Calculated properties

Task: estimate the HSE06 hybrid DFT result for YCrO4F in C2/m.
Answer: birefringence at 193 nm on HSE06's bands 0.322 and refractive index at 193 nm on HSE06's bands 1.93

Q: What does HSE06 hybrid DFT give for Ru2MgO8 in No. 1?
A: The birefringence at 193 nm on HSE06's bands is 0.613 and the refractive index at 193 nm on HSE06's bands is 2.14.

Q: What does HSE06 hybrid DFT give for YCrB2O6 in No. 148?
A: The birefringence at 193 nm on HSE06's bands is 0.169 and the refractive index at 193 nm on HSE06's bands is 2.24.

Q: What does HSE06 hybrid DFT give for FeRbCs2F6 in No. 225?
A: The birefringence at 193 nm on HSE06's bands is 0.000 and the refractive index at 193 nm on HSE06's bands is 1.79.